{"formula": "initially clean Mo(211) after adsorption of 2.1 Br atoms per nm²", "case": "0.97 nm² supercell", "xc": "r2SCAN+rVV10", "remark": "its electronic state is in doubt; r2SCAN+rVV10's magnetism here may be an artefact", "Q_Bader (mean, before modification) of surface Mo that ends up bonded to 1 added Br [e]": -0.16, "mean net atomic charge (Bader) after modification, surface Mo with 1 added Br neighbors [e]": 0.11, "average backbond length to Mo before the modification for surface Mo bound to 1 of the added Br (intact backbonds only) [Å]": 2.644, "average length of the unbroken Mo–Mo back bonds after surface modification, for surface Mo atoms with 1 added Br attached [Å]": 2.671}
{"formula": "Ge(100)-(2×1):H (one H on each dimer atom) after adsorbing 3.1 HCl per nm²", "case": "1.28 nm² supercell", "xc": "r2SCAN+rVV10", "remark": "a rebuilt layer, which a real surface needn't reach", "mean Bader charge before the modification, lifted surface Ge bonded to 2 Cl of the added atoms [e]": 0.31, "average Bader atomic charge after the modification, for lifted surface Ge bonded to 2 of the added Cl [e]": 1.28, "mean length before the modification step of the back bonds to germanium that remain intact, at a lifted surface germanium atom bonded to 2 of the added chlorine atoms [Å]": 2.495, "average length of the intact Ge–Ge back bonds after surface modification, for a lifted surface Ge bonded to 2 added Cl [Å]": 2.433}
{"formula": "(001)-oriented anatase-phase TiO2 with HCl adsorbed on its previously bare surface at an areal density of 0.8 nm⁻²", "case": "1.28 nm² supercell", "xc": "r2SCAN+rVV10", "remark": "a rebuilt layer, which a real surface needn't reach; the starting surface has a lower form", "Q_Bader (mean, before modification) of surface O that ends up bonded to 1 added H [e]": -1.10, "mean net atomic charge (Bader) after modification, surface O with 1 added H neighbors [e]": -1.14, "mean O–Ti back-bond length before modification, for back bonds that stay intact, surface O bonded to 1 of the added H [Å]": 1.742, "final mean length of surviving O–Ti back bonds at surface O coordinated by 1 added H [Å]": 1.754}
{"formula": "HCl-adsorbed InP(110) (surface density 8.2 HCl nm⁻², no preadsorbed species)", "case": "1.47 nm² supercell", "xc": "r2SCAN+rVV10", "remark": "a rebuilt layer, which a real surface needn't reach", "mean Bader charge before the modification, lifted surface In bonded to 3 Cl of the added atoms [e]": 0.87, "average Bader atomic charge after the modification, for lifted surface In bonded to 3 of the added Cl [e]": 1.38, "avg. In–P backbond length, pre-modification (only bonds left intact, raised surface In with 3 added Cl attached) [Å]": 2.509, "mean interatomic distance r(In–P) in the modified structure for intact back bonds of outward-displaced surface In coordinated by 3 added Cl [Å]": 2.466}
{"formula": "initially clean Rh(111) after adsorption of 12.1 F atoms per nm²", "case": "0.75 nm² supercell", "xc": "r2SCAN+rVV10", "remark": "a rebuilt layer, which a real surface needn't reach; r2SCAN+rVV10's magnetism here may be an artefact", "Q_Bader (mean, before modification) of surface Rh that ends up bonded to 1 added F [e]": -0.05, "mean net atomic charge (Bader) after modification, surface Rh with 1 added F neighbors [e]": 0.29, "average backbond length to Rh before the modification for surface Rh bound to 1 of the added F (intact backbonds only) [Å]": 2.668, "average length of the unbroken Rh–Rh back bonds after surface modification, for surface Rh atoms with 1 added F attached [Å]": 2.654}
{"formula": "ZrN(100) + 4.8 O/nm² (adsorbed on the bare surface)", "case": "0.84 nm² supercell", "xc": "r2SCAN+rVV10", "remark": "a rebuilt layer, which a real surface needn't reach", "Q_Bader (mean, before modification) of surface Zr that ends up bonded to 2 added O [e]": 1.99, "mean net atomic charge (Bader) after modification, surface Zr with 2 added O neighbors [e]": 2.41, "mean Zr–N back-bond length before modification, for back bonds that stay intact, surface Zr bonded to 2 of the added O [Å]": 2.293, "final mean length of surviving Zr–N back bonds at surface Zr coordinated by 2 added O [Å]": 2.067}
{"formula": "initially bare amorphous InGaZnO4, after adsorbing 12.0 HBr per nm²", "case": "1.16 nm² cell", "xc": "r2SCAN+rVV10", "remark": "a rebuilt layer, which a real surface needn't reach; one patch of a glass that a learned potential made", "mean Bader charge before the modification, lifted surface O bonded to 2 H of the added atoms [e]": -1.22, "average Bader atomic charge after the modification, for lifted surface O bonded to 2 of the added H [e]": -1.23}
{"formula": "TiSi2(C54)(001), rearranged from the bare surface, at 3.8 adsorbed I per nm²", "case": "1.57 nm² supercell", "xc": "r2SCAN+rVV10", "remark": "a rebuilt layer, which a real surface needn't reach; r2SCAN+rVV10's magnetism here may be an artefact", "Q_Bader (mean, before modification) of surface Ti that ends up bonded to 1 added I [e]": 1.26, "mean net atomic charge (Bader) after modification, surface Ti with 1 added I neighbors [e]": 1.32, "average intact back-bond distance to Si and Ti prior to modification, for surface Ti subsequently coordinated by 1 added I [Å]": 2.637, "mean interatomic distance along the retained back-bonds between surface Ti bound to 1 newly introduced I and its Si and Ti neighbours, following modification [Å]": 2.687}
{"formula": "hydroxylated β-Ga2O3(010), with 5.8 terminal OH and 5.8 bridging OH per nm², after adsorbing 5.8 HF per nm²", "case": "1.37 nm² cell", "xc": "r2SCAN+rVV10", "remark": "the starting surface has a lower form", "Q_Bader (mean, before modification) of surface O that ends up bonded to 1 added H [e]": -1.25, "mean net atomic charge (Bader) after modification, surface O with 1 added H neighbors [e]": -1.24}
{"formula": "initially bare α-Al2O3(1-102), after adsorbing 6.6 HBr per nm²", "case": "1.22 nm² cell", "xc": "r2SCAN+rVV10", "remark": "a rebuilt layer, which a real surface needn't reach", "Q_Bader (mean, before modification) of surface Al that ends up bonded to 1 added Br [e]": 2.58, "mean net atomic charge (Bader) after modification, surface Al with 1 added Br neighbors [e]": 2.57, "mean Al–O back-bond length before modification, for back bonds that stay intact, surface Al bonded to 1 of the added Br [Å]": 1.869, "final mean length of surviving Al–O back bonds at surface Al coordinated by 1 added Br [Å]": 1.936}
{"formula": "In0.5Ga0.5As(110) + 12.3 Cl/nm² (adsorbed on the bare surface)", "case": "1.46 nm² supercell", "xc": "r2SCAN+rVV10", "remark": "a rebuilt layer, which a real surface needn't reach; the alloy is an ordered stand-in", "mean Bader charge before the modification, lifted surface Ga bonded to 4 Cl of the added atoms [e]": 0.67, "average Bader atomic charge after the modification, for lifted surface Ga bonded to 4 of the added Cl [e]": 1.65}
{"formula": "clean CoSi2(111) (Si-Co-Si trilayer at the surface) after uptake of 12.8 Cl/nm²", "case": "1.10 nm² supercell", "xc": "r2SCAN+rVV10", "remark": "a rebuilt layer, which a real surface needn't reach", "Q_Bader (mean, before modification) of surface Co that ends up bonded to 1 added Cl [e]": -1.02, "mean net atomic charge (Bader) after modification, surface Co with 1 added Cl neighbors [e]": -0.50, "mean Co–Si back-bond length before modification, for back bonds that stay intact, surface Co bonded to 1 of the added Cl [Å]": 2.290, "final mean length of surviving Co–Si back bonds at surface Co coordinated by 1 added Cl [Å]": 2.331}
{"formula": "diamond(100)-(2×1) surface with H on both atoms of every dimer, one each, following adsorption of 4.0 HCl per nm²", "case": "1.01 nm² supercell", "xc": "r2SCAN+rVV10", "remark": "a rebuilt layer, which a real surface needn't reach", "Q_Bader (mean, before modification) of surface C that ends up bonded to 1 added H [e]": 0.01, "mean net atomic charge (Bader) after modification, surface C with 1 added H neighbors [e]": 0.03, "average backbond length to C before the modification for surface C bound to 1 of the added H (intact backbonds only) [Å]": 1.538, "average length of the unbroken C–C back bonds after surface modification, for surface C atoms with 1 added H attached [Å]": 1.529}
{"formula": "GaAs(110) + 11.8 H/nm² (adsorbed on the bare surface)", "case": "1.35 nm² supercell", "xc": "r2SCAN+rVV10", "remark": "a rebuilt layer, which a real surface needn't reach", "mean Bader charge before the modification, lifted surface Ga bonded to 2 H of the added atoms [e]": 0.68, "average Bader atomic charge after the modification, for lifted surface Ga bonded to 2 of the added H [e]": 0.99, "avg. Ga–As backbond length, pre-modification (only bonds left intact, raised surface Ga with 2 added H attached) [Å]": 2.417, "mean interatomic distance r(Ga–As) in the modified structure for intact back bonds of outward-displaced surface Ga coordinated by 2 added H [Å]": 2.515}
{"formula": "SrO-terminated, hydroxylated and reconstructed tetragonal SrTiO3(001) surface with two-Sr-bridging OH and lattice OH, after exchanging 0.8 OH per nm² for Cl", "case": "1.21 nm² supercell", "xc": "r2SCAN+rVV10", "Q_Bader (mean, before modification) of surface Sr that ends up bonded to 1 added Cl [e]": 1.63, "mean net atomic charge (Bader) after modification, surface Sr with 1 added Cl neighbors [e]": 1.62, "mean Sr–O back-bond length before modification, for back bonds that stay intact, surface Sr bonded to 1 of the added Cl [Å]": 2.613, "final mean length of surviving Sr–O back bonds at surface Sr coordinated by 1 added Cl [Å]": 2.597}
{"formula": "initially bare α-quartz SiO2(0001), closed by siloxane bridges, after replacing 3.5 O per nm² by S", "case": "1.44 nm² supercell", "xc": "r2SCAN+rVV10", "mean Bader charge before the modification, lifted surface Si bonded to 2 S of the added atoms [e]": 3.35, "average Bader atomic charge after the modification, for lifted surface Si bonded to 2 of the added S [e]": 3.09, "avg. Si–O backbond length, pre-modification (only bonds left intact, raised surface Si with 2 added S attached) [Å]": 1.607, "mean interatomic distance r(Si–O) in the modified structure for intact back bonds of outward-displaced surface Si coordinated by 2 added S [Å]": 1.624}
{"formula": "H-covered rutile SnO2(110) at 6.2 H/nm², starting from the bare surface", "case": "1.29 nm² supercell", "xc": "r2SCAN+rVV10", "remark": "a rebuilt layer, which a real surface needn't reach; electrons probably enter the slab's conduction band, so it's sensitive to the cell and method; sensitive to the slab's thickness", "Q_Bader (mean, before modification) of surface O that ends up bonded to 1 added H [e]": -1.27, "mean net atomic charge (Bader) after modification, surface O with 1 added H neighbors [e]": -1.26, "mean O–Sn back-bond length before modification, for back bonds that stay intact, surface O bonded to 1 of the added H [Å]": 2.032, "final mean length of surviving O–Sn back bonds at surface O coordinated by 1 added H [Å]": 2.138}
{"formula": "GaN(10-10), with one F on each top Ga and one H on each top N, after replacing 4.1 N per nm² by 3 F each", "case": "0.99 nm² cell", "xc": "r2SCAN+rVV10", "Q_Bader (mean, before modification) of surface Ga that ends up bonded to 2 added F [e]": 1.75, "mean net atomic charge (Bader) after modification, surface Ga with 2 added F neighbors [e]": 1.88, "mean Ga–N back-bond length before modification, for back bonds that stay intact, surface Ga bonded to 2 of the added F [Å]": 1.942, "final mean length of surviving Ga–N back bonds at surface Ga coordinated by 2 added F [Å]": 1.927}